{"compound": "monoclinic MgSr3Ge2O8", "space_group": "C2/c", "system": "at T = 300 K", "method": "r2SCAN meta-GGA", "third- to second-order force ratio F3/F2 in percent at classical thermal displacements": 16, "percent of heat-carrying phonon scattering due to four-phonon processes": 18, "percentage contribution of tunneling to thermal conductivity": 41}
{"compound": "tetragonal GaCu2BS4", "space_group": "I-4", "system": "at T = 600 K", "method": "r2SCAN meta-GGA", "third- to second-order force ratio F3/F2 in percent at classical thermal displacements": 24, "percent of heat-carrying phonon scattering due to four-phonon processes": 16, "percentage contribution of tunneling to thermal conductivity": 6}
{"compound": "orthorhombic AlGd3O6", "space_group": "Cmc2_1", "system": "at T = 300 K", "method": "r2SCAN meta-GGA", "third- to second-order force ratio F3/F2 in percent at classical thermal displacements": 15, "percent of heat-carrying phonon scattering due to four-phonon processes": 6, "percentage contribution of tunneling to thermal conductivity": 8}
{"compound": "Li2NiW2O8", "space_group": "P-1", "system": "at 300 K", "method": "r2SCAN+U", "third- to second-order force ratio F3/F2 in percent at classical thermal displacements": 15, "percent of heat-carrying phonon scattering due to four-phonon processes": 7, "percentage contribution of tunneling to thermal conductivity": 7}
{"compound": "monoclinic AgBaN", "space_group": "C2/m", "system": "at T = 300 K", "method": "r2SCAN+rVV10", "third- to second-order force ratio F3/F2 in percent at classical thermal displacements": 29, "percent of heat-carrying phonon scattering due to four-phonon processes": 17, "percentage contribution of tunneling to thermal conductivity": 8}
{"compound": "monoclinic In2CuAgTe2Se2", "space_group": "C2", "system": "at T = 300 K", "method": "r2SCAN+rVV10", "third- to second-order force ratio F3/F2 in percent at classical thermal displacements": 23, "percent of heat-carrying phonon scattering due to four-phonon processes": 27, "percentage contribution of tunneling to thermal conductivity": 5}
{"compound": "tetragonal CoZnMg14O16", "space_group": "P4/mmm", "system": "at T = 600 K", "method": "r2SCAN+U", "third- to second-order force ratio F3/F2 in percent at classical thermal displacements": 19, "percent of heat-carrying phonon scattering due to four-phonon processes": 12}
{"compound": "trigonal AlCo2Si2", "space_group": "P-3m1", "system": "at T = 600 K", "method": "r2SCAN meta-GGA", "third- to second-order force ratio F3/F2 in percent at classical thermal displacements": 21, "percent of heat-carrying phonon scattering due to four-phonon processes": 8, "percentage contribution of tunneling to thermal conductivity": 4}
{"compound": "Ba2CaCu2HgO6", "space_group": "P4/mmm", "system": "at 300 K", "method": "r2SCAN meta-GGA", "third- to second-order force ratio F3/F2 in percent at classical thermal displacements": 22, "percent of heat-carrying phonon scattering due to four-phonon processes": 10, "percentage contribution of tunneling to thermal conductivity": 9}
{"compound": "PdGaF6", "space_group": "P-1", "system": "at 600 K", "method": "r2SCAN meta-GGA", "third- to second-order force ratio F3/F2 in percent at classical thermal displacements": 26, "percent of heat-carrying phonon scattering due to four-phonon processes": 15, "percentage contribution of tunneling to thermal conductivity": 13}
{"compound": "rhombohedral RhLaBa3O6", "space_group": "R-3c", "system": "at T = 600 K", "method": "r2SCAN meta-GGA", "third- to second-order force ratio F3/F2 in percent at classical thermal displacements": 23, "percent of heat-carrying phonon scattering due to four-phonon processes": 8, "percentage contribution of tunneling to thermal conductivity": 20}
{"compound": "tetragonal AlNi2Zr2Sb", "space_group": "I-42d", "system": "at T = 300 K", "method": "r2SCAN meta-GGA", "third- to second-order force ratio F3/F2 in percent at classical thermal displacements": 12, "percent of heat-carrying phonon scattering due to four-phonon processes": 3, "percentage contribution of tunneling to thermal conductivity": 2}